Computed values

* Cu substituting for Ni at the (110) twin boundary in MnP-type NiSi, one solute atom per 0.68 nm²: r²SCAN (remark: not checked against measurements) segregation energy at the most stable site, relative to a substitutional site in bulk NiSi (negative = favorable segregation) -0.27 eV